Calculated properties

[HSE06 on r²SCAN geometries] amorphous InGaZnO4 (cooled at 270 K/ps), Zn atom (bonded to 4 O at 1.92 to 2.15 Å), defect-free, quenched sample 7 (remark: such values missed their lab check; a learned potential made the glass): quadrupole coupling C_Q of ⁶⁷Zn = 30.6 MHz